{"formula": "tetragonal La2CH2", "sg": "I-4m2", "case": "at 2 GPa", "xc": "HSE06", "theoretical energy gap [eV]": 0.00}
{"formula": "orthorhombic SnSi11", "sg": "C222", "case": "on the lattice of GeSi11", "xc": "LDA", "theoretical energy gap [eV]": 0.00}
{"formula": "Mg2AsI", "sg": "R3m", "case": "+3% uniaxial strain along [11-20]", "xc": "GW (G₀W₀@PBEsol)", "theoretical energy gap [eV]": 1.45}
{"formula": "tetragonal CaH2GeO4", "sg": "I-42d", "case": "at 6 GPa", "xc": "HSE06@PBE", "theoretical energy gap [eV]": 6.45}